Simulation summary

| Formula | Symmetry | System | Functional | Result |
|---|---|---|---|---|
| Li2FeO3 | C2/m, monoclinic | - | r2SCAN+U | density 3.88 g/cm³; energy above competing phases 24 meV/atom |
| NbMoMn4InSn | P4/mmm, tetragonal | double counting: fixed, bands: r2scan, kelvin: 600 | r2SCAN+DMFT at 600 K with a fixed double counting, paramagnetic | paramagnet's gap by DMFT 0.0 eV |
| CuNb2Br2F12 | P-1, triclinic | - | rev-vdW-DF2 | energy of formation -2.5 eV/atom |
| LaYFe2Si4 | Amm2, orthorhombic | - | r2SCAN | energy of formation -0.6 eV/atom |